Computed values

ordered Sb2Se1.5Te1.5, neutral vacant Sb site (Va_Sb) (site 2 of 4) in a sheet, 20-site supercell; r2SCAN+D4; calculated largest E_g near the Fermi energy: 0.419 eV; calculated ε(lowest unoccupied) − ε(highest occupied): 0.000 eV
Cd4HgZnTe6 in Cm, #8, neutral antisite Zn on the Cd sublattice (Zn_Cd) (site 2 of 4), 36-site supercell; BLYP; calculated largest E_g near the Fermi energy: 0.294 eV; calculated ε(lowest unoccupied) − ε(highest occupied): 0.294 eV
Cu2CdSnS2Se2 in Fmm2, #42, substitutional Te impurity at the Se site (Te_Se), 1 of 8 replaced; HSE12s+SOC (remark: doubtful); calculated largest E_g near the Fermi energy: 0.994 eV
ordered PbS0.75Se0.25 in Pmmm, #47, neutral antisite S on the Se sublattice (S_Se), 32-site supercell; r²SCAN; calculated largest E_g near the Fermi energy: 0.610 eV; calculated ε(lowest unoccupied) − ε(highest occupied): 0.610 eV
stannite-type copper cobalt germanium sulfide, substitutional Ag impurity at the Cu site (Ag_Cu), 1 of 8 replaced; evGW@r2SCAN (remark: not the ground state); calculated largest E_g near the Fermi energy: 1.228 eV; calculated ε(lowest unoccupied) − ε(highest occupied): 1.228 eV
K2Sn2S5 in C2/c, #15, neutral vacant S site (Va_S) (site 1 of 3), 36-site supercell; r²SCAN; calculated largest E_g near the Fermi energy: 0.773 eV; calculated ε(lowest unoccupied) − ε(highest occupied): 0.773 eV; vs observed: undoped K2Sn2S5 (monoclinic, C2/c): band gap = 2.36 eV
Ag2CdSnS4 in Pmn21, #31; GW (G₀W₀@r2SCAN); calculated largest E_g near the Fermi energy: 1.000 eV; calculated ε(lowest unoccupied) − ε(highest occupied): 1.000 eV
lithium monoarsenide in P21/c, #14; HSE; calculated largest E_g near the Fermi energy: 0.932 eV; calculated ε(lowest unoccupied) − ε(highest occupied): 0.932 eV